Formula	Case	Functional	Remark	log10 of the forward rate constant from the adsorbed state (s⁻¹) at 250 °C
amorphous SiO2 with 4.1×10¹⁴ OH/cm²	reaction O-H* + HfCpCl3 → O-HfCl3* + CpH (HfCpCl3 = trichloro(cyclopentadienyl)hafnium), supercell area 1.45 nm², p_gas = 10 Pa	transition-state theory on HSE06-D3(BJ)//r2SCAN+rVV10	r2SCAN+rVV10 missed its lab check on sticking probabilities; one patch of a glass that a learned potential made; the adsorbed and transition states count from slightly different forms of the surface; the reference surface relaxed to a lower form; the slab has a lower form; with estimated vibrations	2.0